DFT results

DFT (PBE) predicts that SnGe (P63mc) has an energy relative to the I-4m2 phase of -120.6 meV/atom.
DFT (PBEsol) gives wurtzite Si0.5Ge0.5 an energy relative to the I-4m2 phase of -197.5 meV/atom.
PET-OMAD-S (machine-learned potential) gives hexagonal SiPb (P63mc) an energy relative to the I-4m2 phase of -48.48 meV/atom.